Formula & Symmetry & Method & V/N [Å^3/atom] \\
\hline
HfIn2GeTe6 & P3, No. 143 & r2SCAN+rVV10 & 32.3 \\
Ni3ZnS4 & P3m1, No. 156 & r2SCAN+rVV10 & 15.2 \\
Ru2MgSe5 & Pmn21, No. 31 & r2SCAN+rVV10 & 18.7 \\
NiInGe & C2/m & r2SCAN meta-GGA & 18.0 \\
FeN2 & Pa-3, No. 205 & r2SCAN meta-GGA & 8.1 \\
RhZrSbSe5 & P63mc & r2SCAN+rVV10 & 23.4 \\
Ir7Fe5 & Cmmm, No. 65 & r2SCAN meta-GGA & 13.4 \\
TiFeBa3N4 & P-42m, No. 111 & r2SCAN meta-GGA & 22.6 \\